DFT results

Calculations on a Ta atom (in C8H24N4Ta; bonded to 4 N, and to O of the surface) of the adsorbed product of the step O-H* + Ta(NMe2)5 → O-Ta(NMe2)4* + HNMe2 on (111) facet of In₂O₃ in the bixbyite structure, hydroxylated to 3.4 bridging OH per nm² (surface coverage 0.56 nm⁻²) with HSE06 ΔSCF on r2SCAN+rVV10 geometries (remark: its lab check passed, but had no case like this; its calibration, in a metal, may not carry over; the product may have lower forms; less sure for a transition metal in a compound) yield a Ta 4f7/2 core ionization energy (relative to the vacuum level of the surface with no adsorbate, calibrated using one experimental peak) of 29.33 eV.

Calculations on a supported Mn_4 cluster on θ-TaN(0001) terminated by a complete NH layer at the next N positions with PBEsol (remark: an idealized termination; the same calculation in r2SCAN+rVV10 missed its lab check; reactions weren't searched for, so a lower one may exist) yield an energy of the surface-bond-breaking configuration relative to the lowest-energy intact configuration of -3.46 eV.

Calculations on a complex of substitutional carbon and substitutional bismuth in diamond-cubic germanium (most stable geometry for each charge state) with r²SCAN yield a relaxation volume for q = -1, EF at the VBM of -2.2 Å^3, a relaxation volume in charge state -1 with the Fermi level at the conduction band minimum of -9.6 Å^3, a dE_f/dε_∥ ((001) biaxial strain, tension positive, charge state -1, EF = E_VBM) of 13 meV/%, a dE_f/dε for uniaxial stress ∥ [110] (ε > 0 in tension, q = -1, EF = E_VBM, min. over orientations) of -41 meV/% and a formation energy change per unit tensile strain under [110] uniaxial stress, highest value over orientations, q = -1, EF at the valence band maximum of 53 meV/%.

Calculations on a C atom (in C2H5; bonded to 3 H and C) of reacted AlEt3 (split into C4H10Al (on O) and C2H5 (on Zn)) on hydroxylated (0001) slab of wurtzite ZnO (bridging OH: 5.6 nm⁻²) (surface coverage 0.92 nm⁻²) with r2SCAN ΔSCF on r2SCAN+rVV10 geometries (remark: its lab check passed, but had no case like this; the slab has an unscreened polarization field; the slab's own field lowers the top's lines by roughly 0.2 eV against the substrate's; other products may be lower) yield a C 1s core ionization energy (relative to the vacuum level of the surface with no adsorbate, calibrated using one experimental peak) of 287.62 eV.

With HSE06 on r2SCAN+rVV10 geometries, we obtain for polar Pca2₁ Hf₀.₅Zr₀.₅O₂ containing Sr on 3.12% of cation sites together with compensating O-site vacancies on 1.56% of O sites ((001) epitaxial film, +1% biaxial strain, alloy modeled by one Zr₁₆Hf₁₅SrO₆₃ SQS, polarization reversal of 32 formula units along the lowest path found without constraints) (remark: not checked against measurements) a ferroelectric switching barrier of 20.4 meV per formula unit.

With r2SCAN+rVV10, we obtain for a 6-atom Pd cluster on W(110), with half a layer of O in threefold hollows (2×1) (lowest flat-lying form) (remark: the flat form isn't level) a shortest Pd-Pd internuclear distance in the cluster of 2.75 Å, a min. distance to a surface oxygen atom of 2.04 Å, a total Bader charge of the cluster of -1.32 e, a Hirshfeld-partitioned net spin moment on the supported cluster of 0.0 Bohr magnetons and a cluster adhesion energy referenced to the unrelaxed gas-phase cluster in its supported shape (positive means bound) of 17.20 eV.

Calculations on a complex of an interstitial nitrogen atom and hafnium-site titanium in baddeleyite-type hafnium dioxide (spin magnetic moments of 1 and 0 μB in charge states +2 and +1, respectively) with HSE06 (remark: a lower electronic state was found; the host also self-traps holes; such barriers missed their lab check, and real ones can be far lower) yield an activation barrier for capture of a hole at charge +1, Marcus model of 0.00 eV.

Calculations on a complex of zirconium-site yttrium and hafnium-site tungsten in hafnium zirconate (Pc, no. 7) (polar orthorhombic phase, Hf and Zr in alternate (001) planes, charge -1, spin 1, about C1 symmetry, nucleus: W with 7 O at 1.96 to 2.28 Å, part of the defect and with the most spin) with r2SCAN on HSE06 geometries yield a Voronoi spin population of the atom of 1.464 electrons.

With HSE06 on r2SCAN geometries, we obtain for cleavage on the (111) plane of beryllium selenide (F4̄3m, no. 216) (cleavage between adjacent Be and Se planes spaced 2.24 Å apart) (remark: not checked against measurements; may depend on the slab's thickness) a Griffith work of fracture after relaxation in a 1×1 in-plane cell (both fracture surfaces together) of 3.61 J/m2.

With HSE06-D3(BJ)//r2SCAN+rVV10 with a ωB97M-V cluster correction, we obtain for the etch step (*O)SiF3 + HF(g) → *OH + SiF4(g) (HF breaking the last Si-O back bond, with a neighbouring group of the surface as the proton's relay; once the site has reacted with 2 HF) on amorphous SiO2 with 1.4 free OH per nm² (at the Si that starts bonded to F at 1.56, F at 1.57, F at 1.58 and O at 1.59 Å, whose 1.59 Å bond breaks, 1.45 nm² cell) (remark: r2SCAN+rVV10 missed its lab check on barriers; a higher saddle may lie on the way; one patch of a glass that a learned potential made; one site of one small amorphous model; the saddle covers only a later part of the step; the saddle covers only part of the step; the surface is metastable, as it has a lower form) a reverse activation barrier with respect to the adsorbed final state of 1.89 eV.

With LAK on r2SCAN geometries, we obtain for an In atom (bonded to 6 O; 3.63 Å from the defect) at interstitial H (charge -1; as a hydroxyl; nearest metals Ga at 2.7 Å, Zn at 2.7 Å, In at 2.8 Å, In at 3.0 Å and In at 3.2 Å) in amorphous In-Ga-Zn oxide (In:Ga:Zn = 10:1:1) (remark: such values missed their lab check, which had only other elements; a learned potential made the glass; it may ionize in a larger cell; metals trap two of the electrons, and in HSE06 such forms are almost never as stable as charge +1; includes a lasting rearrangement of the glass; the sign means little, as η is near 1) a ¹¹⁵In quadrupole coupling C_Q (eQV_zz/h) of 133 MHz.

Calculations on zirconium-site niobium in monoclinic zirconium oxide (P2₁/c, no. 14) (charge -1, spin 1, about C1 symmetry, nucleus: O with 3 Zr at 2.14 to 2.22 Å and 1 Nb at 2.27 Å, 2.27 Å from the atom with the most spin) with HSE06 yield an oxygen-17 hyperfine interaction tensor eigenvalue closest to zero of 0.22 MHz, an oxygen-17 hyperfine interaction tensor eigenvalue with the middle absolute value of 1.12 MHz, a ¹⁷O HFC principal value Aii (greatest in magnitude) of 3.73 MHz and an A_iso^core(¹⁷O) of 0.54 MHz.

Calculations on Ti on C's site in C (Fd-3m) (charge +1, spin 1/2, about C1 symmetry, nucleus: C with 4 C at 1.48 to 1.57 Å, 2.68 Å from the atom with the most spin) with DD-PBE0 on HSE06 geometries yield an A_iso(¹³C) of 7.85 MHz, a ¹³C anisotropic hyperfine parameter b (A∥ = a + 2b) of 0.63 MHz and a Voronoi spin population of the atom of 0.004 electrons.

With r2SCAN+rVV10//rev-vdW-DF2, we obtain for H₂O* → OH* + H* on Ru(0001) already carrying 2.9 × 10¹⁴ CH₂CHCH₂/cm² (in-plane cell area 1.02 nm²) (remark: not checked against measurements) a surface reaction energy ΔE, each adsorbate in its own cell of -0.73 eV.

With ωB97M-V/C-PCM//B3LYP-D4, we obtain for the cleavage of the Si–O bond by aqueous HF₂⁻ in the Si(OSiH₃)F₂-OSiH₃ cluster model of SiO₂ (etchant at 1 mol/L, no additional explicit waters, associative path other than the lowest found) (remark: this method missed its lab check; rough, as a constrained structure stands in for a saddle; with so few waters the barrier may be far off) a largest free energy barrier at 25 °C measured from the reactants or any preceding minimum of 71.4 kJ mol⁻¹.

Calculations on an O atom (bonded to 1 In, 1 Ga and 1 Zn; to 2 In, 1 Ga and 1 Zn without the defect; 2.66 Å from the defect) at interstitial H (charge +1; as a hydroxyl; nearest metals Zn at 2.4 Å, Zn at 2.5 Å, Zn at 2.5 Å, In at 2.6 Å and In at 3.0 Å) in amorphous indium gallium zinc oxide with an atomic ratio of In:Ga:Zn = 2:1:2 with r²SCAN (remark: not checked against measurements; a learned potential made the glass; includes a lasting rearrangement of the glass; without the cell's charged background, about 0.2 eV higher per unit of positive charge; with the core hole its sign may differ) yield an initial-state O 1s core-level shift (CLS) from the mean O binding energy in the defect-free film of -0.04 eV and an initial-state O 1s core-level shift (CLS) from the same atom's binding energy in the pristine structure of -0.37 eV.